Computed values

DFT (r2SCAN) run on YB2C2 [I4/mcm] finished: volume = 10.2 Å³/atom